We ran r2SCAN meta-GGA on Zr4TaN4 (I4/m, No. 87) and found that its electronic DOS in a window of about ±0.2 eV centered on the Fermi energy is 0.283 states/eV per atom.
When an ultrathin sheet of Ag2MoBr6 (R-3, No. 148) (2 layers) is calculated with HSE06 hybrid DFT (remark: doubtful), the calculated bandgap is 0.3 eV.
When W substituting for Ti (next to 4 Ru and 4 Ti) in Ti3Ru (Fm-3m) (1 in 24) is calculated with PBEsol+DMFT, the max. long-lived d moment (PM state) is 0.685 Bohr magnetons and the largest equal-time local magnetic moment of any d shell is 1.778 Bohr magnetons.
When Ba3Al2O6 (I4/mmm, No. 139) is calculated with HSE06 hybrid DFT, the calculated bandgap is 3.1 eV.